First-principles data

cubic cobalt aluminide (CoAl) in No. 221, S interstitial defect, at 1 bar S2, assuming no compound formation by DFT-r2SCAN (remark: not checked against measurements; run without spin, though r2SCAN would give the crystal moments; the small cell strains the interstitial, raising its energy) -> log₁₀ solubility of S (S/host atomic ratio) at 100 °C -78.2, log₁₀ solubility of S (S/host atomic ratio) at 400 °C -45.4, log₁₀ solubility of S (S/host atomic ratio) at 800 °C -30.1
amorphous form of InGaZnO4, Zn atom (bonded to 4 O; to 5 O without the defect; 1.91 Å from the defect) at an O vacancy (charge +2; the missing O was bonded to 1 In, 1 Ga and 2 Zn; nearest metals Zn at 1.9 Å, Ga at 2.1 Å, Zn at 2.5 Å, In at 3.0 Å and Ga at 3.1 Å) by HSE06 on r2SCAN geometries (remark: such values missed their lab check; a learned potential made the glass) -> C_Q(⁶⁷Zn) 31.1 MHz
gaseous HfMeF2, name: difluoro(methyl)hafnium by PBE0-D3(BJ)//ωB97X-D3(BJ) (remark: not checked against measurements) -> ionization energy without geometry relaxation 7.77 eV, adiabatic ionisation energy 7.28 eV, EA_v 0.79 eV, adiabatic electron affinity 0.82 eV, vertical electron detachment energy of the anion 0.89 eV
N on O's site in amorphous In-Ga oxide (In:Ga = 1:1), at an O site originally bonded to Ga at 1.82 Å, Ga at 2.01 Å, In at 2.16 Å, In at 2.20 Å by HISS (remark: a learned potential made the glass; not checked against measurements, and a related check on crystals missed; a single hole may be bound too weakly; one site in one model) -> (+/0) thermodynamic transition level below the conduction band edge 0.07 eV, (+/0) thermodynamic transition level above the valence band edge 3.50 eV
reaction Si3H8* → SiH3SiH2* + SiH3* on Mo/Si-terminated tetragonal MoSi2(110) by harmonic transition-state theory on rev-vdW-DF2 (remark: this method missed its lab check on barriers; it probably has a faster way to split) -> log10 of the reaction probability per incident gas molecule at 300 °C 0.0
step TiBr4* + H* → TiBr3* + HBr* on the Al-terminated γ-TiAl(110) surface by harmonic transition-state theory on r2SCAN+rVV10//rev-vdW-DF2 (remark: the same calculation in rev-vdW-DF2 missed its lab check on barriers; only an estimate, as no saddle converged; the slab's lower magnetic state isn't used) -> log10 of the forward reaction rate per site in s⁻¹ at unit coverages and 200 °C -8.8, log10 of the forward reaction rate per site in s⁻¹ at unit coverages and 300 °C -4.7, log10 of the forward reaction rate per site in s⁻¹ at unit coverages and 400 °C -1.8
5-layer stack of WS2 in AbA BcB CaC BcB AbA stacking, stacking listed bottom to top, anions in uppercase by HSE06 on r2SCAN+rVV10 geometries (remark: not checked against measurements) -> calculated energy band gap 1.66 eV
gas-phase reaction Ni(C5Me5)2 → Ni(C5Me5) + C5Me5 by a collision-limit estimate on ωB97M-V//PBE0-D3(BJ) (remark: not checked against measurements; a ground state's spin is unsure) -> log10(k∞,max/s⁻¹) at 200 °C -16.7, log10(k∞,max/s⁻¹) at 300 °C -9.9, log10(k∞,max/s⁻¹) at 400 °C -5.2
Cu_2 on Cl-terminated Si(100)-(2×1), one Cl per dimer atom, most stable structure located, not reacted with the substrate by HSE06+D3(BJ)//r2SCAN+rVV10 (remark: the same calculation in r2SCAN+rVV10 missed its lab check; an atom lies within the surface; rests on an intact structure that is metastable against reacting with the surface) -> cluster binding energy per atom vs. separated adatoms on the surface (positive = bound) 0.28 eV, energy required to detach a single atom from the cluster onto the bare surface as an isolated adatom 0.56 eV, per-atom atomization energy of the supported cluster, to free atoms and the bare surface 2.08 eV
amorphous Si3N4 surface with 4.3 NH2 nm⁻² and 4.3 NH nm⁻², reaction N-H* + MoCl5 → N-MoCl4* + HCl at a full inhibitor layer of 2,2,6,6-tetramethyl-3,5-heptanedione (enol) (bound by Hthd + NH2* → C11H19O2* + NH3; 1.7 per nm²), less one molecule per cell,, 1.16 nm² supercell by optB88-vdW//r2SCAN+rVV10 (remark: not checked against measurements; an unconfirmed saddle; its edge-sharing tetrahedra may be unusually reactive; one patch of a glass that a learned potential made; the adsorbed precursor is ionized, so this holds only at about one per cell; the reference layer relaxed to a lower form; the slab has a lower form) -> barrier height measured from the adsorbed state 0.20 eV
gas-phase reaction Ge(NHtBu)4 → Ge(NH2)(NHtBu)3 + Me2C=CH2 by transition-state theory on PBE0-D3(BJ) (remark: not checked against measurements) -> log10 of the high-pressure-limit rate constant in s⁻¹ at 200 °C -16.1, log10 of the high-pressure-limit rate constant in s⁻¹ at 300 °C -11.0, log10 of the high-pressure-limit rate constant in s⁻¹ at 400 °C -7.4
Ru(dmbd)(CO)3 adsorbed on Ru(0001) precovered with 1.3 dmbd per nm², 1.59 nm² cell, dmbd: 2,3-dimethylbutadiene by RPBE//rev-vdW-DF2 (remark: the same calculation in rev-vdW-DF2 missed its lab check on clean surfaces; a ligand is bound by another atom than usual; an adsorbed state may be short-lived) -> ΔE_ads relative to the clean surface (positive = weaker adsorption) 0.37 eV